Computed values

Crystal, Space group, System, Method, Remark, Result
FeOCl-type TiNBr, -, N vacancy, HSE06 hybrid DFT, further charges may be stable, (+3/+2) charge transition level above the VBM 1.14 eV; (+3/+2) charge transition level below the CBM 0.46 eV; (+2/+1) charge transition level above the VBM 1.23 eV; (+2/+1) charge transition level below the CBM 0.37 eV; (+1/0) charge transition level above the VBM 1.59 eV; (+1/0) charge transition level below the CBM 0.01 eV
ferroelectric LiTaO₃, -, W on the Ta site, r2SCAN with HSE06 band edges, -, (+1/0) charge transition level above the VBM 4.30 eV; (+1/0) charge transition level below the CBM 1.08 eV; (0/-1) charge transition level above the VBM 4.52 eV; (0/-1) charge transition level below the CBM 0.86 eV; (-1/-2) charge transition level above the VBM 4.75 eV; (-1/-2) charge transition level below the CBM 0.63 eV
tetragonal scheelite BiVO₄, -, vanadium interstitial, DD-RSH-CAM, -, (+5/+4) charge transition level above the VBM 0.97 eV; (+3/+2) charge transition level above the VBM 1.83 eV; (+3/+2) charge transition level below the CBM 2.08 eV
Na₄HgP₂, R3̄m, Hg vacancy, HSE06 hybrid DFT, -, (+2/+1) charge transition level above the VBM 0.00 eV; (+2/+1) charge transition level below the CBM 1.58 eV; (+1/0) charge transition level above the VBM 0.73 eV; (+1/0) charge transition level below the CBM 0.86 eV; (0/-1) charge transition level above the VBM 1.46 eV; (0/-1) charge transition level below the CBM 0.13 eV
KNaNdTaO₅, P4/nmm, W on the Ta site, r2SCAN with HSE06 band edges, 4f levels left out, (+1/0) charge transition level above the VBM 3.98 eV; (+1/0) charge transition level below the CBM 0.99 eV; (0/-1) charge transition level above the VBM 4.90 eV; (0/-1) charge transition level below the CBM 0.07 eV
ordered GeTe₀.₇₅Se₀.₂₅, R3m, "Ni on the Ge site, 9b (0.16, 0.84, 0.33)", HSE06 hybrid DFT, -, (0/-1) charge transition level above the VBM 0.43 eV; (0/-1) charge transition level below the CBM 0.05 eV; (-1/-2) charge transition level above the VBM 0.48 eV; (-1/-2) charge transition level below the CBM 0.00 eV
NaPO₃NH₃, P6₃, O vacancy, HSE06 hybrid DFT, further charges may be stable, (+2/0) charge transition level above the VBM 2.32 eV; (+2/0) charge transition level below the CBM 4.74 eV
InNbO₄, C2/m, Ni on the Nb site, r2SCAN with HSE06 band edges, further charges may be stable, (+2/+1) charge transition level above the VBM 1.13 eV; (+2/+1) charge transition level below the CBM 3.92 eV; (+1/-1) charge transition level above the VBM 1.85 eV; (+1/-1) charge transition level below the CBM 3.20 eV
Cu₂CdGeSe₂S₂, C2, Sb on the Ge site, HSE06 hybrid DFT, -, (+1/0) charge transition level above the VBM 0.81 eV; (+1/0) charge transition level below the CBM 0.39 eV; (0/-1) charge transition level above the VBM 1.10 eV; (0/-1) charge transition level below the CBM 0.10 eV
a-SiN₁.₃₃₃, -, "Se on the Si site, avg. over sites", HSE06 hybrid DFT, this method failed its lab check in oxides; a learned potential made the glass, (+2/+1) charge transition level above the VBM 0.66 eV; (+2/+1) charge transition level below the CBM 3.55 eV
Ta₂Pt₃Se₈, Pbam, "Ta antisite on the Pt site, Wyckoff position 2a (0, 0, 0)", HSE06 hybrid DFT, -, (+2/+1) charge transition level above the VBM 0.54 eV; (+2/+1) charge transition level below the CBM 0.63 eV
TaON, C2/m, interstitial O, HSE06 hybrid DFT, -, (+2/0) charge transition level above the VBM 1.65 eV; (+2/0) charge transition level below the CBM 1.72 eV; (0/-2) charge transition level above the VBM 3.18 eV; (0/-2) charge transition level below the CBM 0.19 eV
cinnabar (HgS), P3221, S vacancy, HSE06 hybrid DFT, further charges may be stable, (+2/0) charge transition level above the VBM 0.77 eV; (+2/0) charge transition level below the CBM 1.53 eV
Ca₃Al₂O₆, I4/mmm, Fe on the Al site, r2SCAN with HSE06 band edges, -, (+1/0) charge transition level above the VBM 1.11 eV
Na₂HfSi₂O₇, P1̄, "Hf antisite on the Si site, 2i site at (0.19, 0.56, 0.66)", r2SCAN with HSE06 band edges, -, (+1/0) charge transition level above the VBM 1.23 eV; (0/-1) charge transition level below the CBM 0.29 eV; (-1/-2) charge transition level below the CBM 0.05 eV
Sb2SeS2, Pnma, Se vacancy, HSE06 hybrid DFT, "further charges may be stable; By its imaginary polar vibration the perfect crystal would distort at 0 K, and these numbers are for the undistorted form", (+2/0) charge transition level above the VBM 0.32 eV; (+2/0) charge transition level below the CBM 0.41 eV
BaGaSnH, P3m1, Ba vacancy, HSE06 hybrid DFT, -, (0/-2) charge transition level above the VBM 0.13 eV; (0/-2) charge transition level below the CBM 0.69 eV
3R-MoSe₂, -, H in an interstitial position, HSE06 hybrid DFT, -, (+1/0) charge transition level above the VBM 1.12 eV; (+1/0) charge transition level below the CBM 0.29 eV
Ca₄GeP₄, P4₂/nmc, Ge antisite on the Ca site, HSE06 hybrid DFT, further charges may be stable, (+2/0) charge transition level above the VBM 0.51 eV; (+2/0) charge transition level below the CBM 0.30 eV
In₂GeSe, I4̄2d, Se vacancy, DD-RSH-CAM, -, (+2/0) charge transition level above the VBM 0.30 eV; (+2/0) charge transition level below the CBM 0.25 eV
LaV2O6(IO3), Pbcm, "Mo on V's site, site 4d at 0.18 0.77 0.25", r2SCAN with HSE06 band edges, further charges may be stable, (+1/0) charge transition level above the VBM 3.15 eV; (+1/0) charge transition level below the CBM 0.80 eV
B1 PbTe, -, Pb vacancy, HSE06 hybrid DFT, -, (+2/-2) charge transition level above the VBM 0.11 eV; (+2/-2) charge transition level below the CBM 1.04 eV
LaV₃O₉, P2₁/m, "Cr on the vanadium site, crystallographic site 4f, (x, y, z) = (0.44, 0.57, 0.3)", r2SCAN with HSE06 band edges, -, (+1/0) charge transition level above the VBM 2.05 eV; (+1/0) charge transition level below the CBM 2.15 eV
perovskite KMgF₃, -, vanadium on the Mg site, r2SCAN with HSE06 band edges, -, (+3/+2) charge transition level above the VBM 0.47 eV; (+3/+2) charge transition level below the CBM 9.14 eV; (+2/+1) charge transition level above the VBM 2.64 eV; (+2/+1) charge transition level below the CBM 6.97 eV; (+1/0) charge transition level above the VBM 5.41 eV; (+1/0) charge transition level below the CBM 4.20 eV